Calculated properties

The initial uptake of bis(cyclopentadienyl)ruthenium after the inhibitor ethanol (100 Pa; a full layer wherever it stays) on bare TiN(100) surface versus an amorphous SiO₂ surface with 4.1 OH per nm² (precursor supplied at 10 Pa) was studied in transition-state theory on rev-vdW-DF2//r2SCAN+rVV10 (no better than guessing on published processes) (remark: this method missed its lab check on sticking probabilities; first steps on ideal surfaces, not a film's selectivity; one patch of a glass that a learned potential made; the slab has a lower form; this approach missed its lab check on selectivity; uptake on TiN(100) may be too low), where its log10 of the uptake rate ratio, TiN(100) versus SiO₂, 150 °C equals -20.0, its log10 of the uptake rate ratio, TiN(100) versus SiO₂, 250 °C equals -17.0 and its log10 of the uptake rate ratio, TiN(100) versus SiO₂, 350 °C equals -14.9.